Calculated properties

| Compound | Space group | Case | Functional | Result |
|---|---|---|---|---|
| NbMnFeAl | F-43m | neutral Al-on-Nb antisite, 32-atom cell | MS1 | DOS near EF (about ±0.4 eV) 0.538 states/eV per atom; spin polarization near EF -70.39 %; total magnetic moment per cell 9.994 Bohr magnetons; largest local spin magnetic moment μ_spin 2.524 Bohr magnetons |
| NiSi2 | Fm-3m, No. 225 | Mn incorporated on the Si sublattice (Mn_Si), site fraction 1/16 | BLYP | DOS near EF (about ±0.4 eV) 0.303 states/eV per atom; spin polarization near EF -1.97 %; total magnetic moment per cell 3.855 Bohr magnetons; largest local spin magnetic moment μ_spin 3.235 Bohr magnetons |
| Zr4NbC5 | R-3m, No. 166 | neutral Zr vacancy defect (v_Zr) (site 1 of 2), calculated in a cell of 30 atoms | HSE | DOS near EF (about ±0.4 eV) 0.188 states/eV per atom |
| Y3Ag2Al7 | C2/m, No. 12 | - | HISS | DOS near EF (about ±0.4 eV) 0.277 states/eV per atom |
| D1a WNi4 | - | - | HISS+SOC | DOS near EF (about ±0.4 eV) 0.470 states/eV per atom |
| HfCrPt6 | P4/mmm, No. 123 | - | MS-PBEl | DOS near EF (about ±0.4 eV) 0.781 states/eV per atom; spin polarization near EF 46.58 %; largest local spin magnetic moment μ_spin 3.206 Bohr magnetons |
| Sc2Se | P63/mmc, No. 194 | Ta incorporated on the Sc sublattice (Ta_Sc), site fraction 1/16 | HISS | DOS near EF (about ±0.4 eV) 0.822 states/eV per atom |
| Sc8BiSb5 | I-4 | As substituting for Sb (site 1 of 2), 1 in 10 | r²SCAN | DOS near EF (about ±0.4 eV) 0.942 states/eV per atom |
| Rh4ZnGe2 | P4/mmm | - | HSE | DOS near EF (about ±0.4 eV) 0.274 states/eV per atom |
| NbCo4Ag | F-43m | - | rMGGAC | DOS near EF (about ±0.4 eV) 0.893 states/eV per atom; spin polarization near EF -47.31 %; largest local spin magnetic moment μ_spin 1.747 Bohr magnetons |
| Ba2Au3Sn4As | P-4m2, No. 115 | neutral Au self-interstitial (Au_i), calculated in a cell of 30 atoms | r²SCAN | DOS near EF (about ±0.4 eV) 0.338 states/eV per atom |
| TiNi9Sb2 | P4/mmm, No. 123 | neutral Ni vacancy defect (v_Ni) (site 3 of 4), calculated in a cell of 48 atoms | LDA | DOS near EF (about ±0.4 eV) 0.670 states/eV per atom |